Calculated properties

We ran rev-vdW-DF2//r2SCAN+rVV10 on GaMe3 adsorbed on amorphous Al2O3 with 7.2 F per nm² (0.90 intact molecules per nm²) (remark: not checked against measurements; one small patch, and a learned potential made the glass; the surface is metastable, as it has a lower form; at best metastable, as a reacted form is lower in r2SCAN+rVV10; a bond of the surface opens) and found that its binding energy to the surface (negative if bound) is -0.82 eV.
When Cl on O's site in amorphous In-Ga-Zn oxide (In:Ga:Zn = 1:3:6) (at an O site originally bonded to Ga at 1.85 Å, Zn at 1.96 Å, Zn at 2.05 Å, In at 2.63 Å) is calculated with HISS (remark: a learned potential made the glass; not checked against measurements; one site in one model), the Ec − ε(-/+) is -0.45 eV.
When a Zn atom (bonded to 4 O at 1.89 to 1.98 Å) in amorphous InGaZnO4 of low density (5.24 g/cm³) (defect-free, quenched sample 5) is calculated with r2SCAN meta-GGA (remark: such values missed their lab check; a learned potential made the glass), the C_Q(⁶⁷Zn) is 21.4 MHz and the EFG asymmetry parameter η is 0.55.
We ran RPBE//rev-vdW-DF2 on SiClF3 adsorbed on Co/Si-terminated CoSi(100) (remark: the same calculation in rev-vdW-DF2 missed its lab check) and found that its ΔE_ads (negative for stable adsorption) is 0.21 eV and its formation energy relative to HF(g), SiH4(g), HCl(g) and H2(g) is -3.95 eV.
We ran ωB97M-V//ωB97X-D3(BJ) on Cl⁻ production by DEA to gas-phase TaClBr3 with TaBr3 as the neutral fragment (remark: not checked against measurements; a ground state's spin is unsure) and found that its thermodynamic threshold (T = 0 K) is 0.88 eV.
We ran PBE0-D3(BJ)/SMD//B3LYP-D4 on silicon oxidation by aqueous H2O2 in the cluster approximation (Si-Si bond of Si(OH)F2-SiH3) (3 more waters included explicitly, 1 mol dm⁻³ etchant, oxidation proceeds stepwise) (remark: this method missed its lab check; in ωB97M-V/SMD it lies below a neighboring minimum, so is no barrier from that side) and found that its ΔG_TS1 referenced to the separate reactants (Si–O bond making and H transfer, T = 25 °C) is 41.2 kJ/mol.
We ran ωB97M-V//ωB97X-D3(BJ) on the gas-phase dissociative ionization e⁻ + PHEt → PEt⁺ + H + 2 e⁻ (remark: not checked against measurements) and found that its thermodynamic threshold (T = 0 K) is 11.23 eV.
When a surface O atom (bonded to 4 La; 2.3 Å below the surface's top heavy atom) of fluorinated hexagonal La2O3(0001), with 15.0 F per nm² is calculated with r2SCAN+rVV10 (remark: one of several forms of this termination; the surface is metastable, as it has a lower form), the shortest O-La bond distance is 2.30 Å and the longest O–La bond is 2.40 Å.